Calculated properties

ligand-exchange pathway from TiBr4 + AlH3 to TiHBr3 + AlH2Br in the gas phase | collision-limit rate theory on PW6B95-D3(BJ)//ωB97X-D3(BJ) (remark: not checked against measurements; no saddle was found, and the real rate may be far lower) | log10 of an upper bound on the rate constant in cm³ molecule⁻¹ s⁻¹ (100 °C, high-pressure limit) -10.1 | log10 of an upper bound on the rate constant in cm³ molecule⁻¹ s⁻¹ (200 °C, high-pressure limit) -9.7 | log10 of an upper bound on the rate constant in cm³ molecule⁻¹ s⁻¹ (300 °C, high-pressure limit) -9.5 | log10 of an upper bound on the rate constant in cm³ molecule⁻¹ s⁻¹ (400 °C, high-pressure limit) -9.4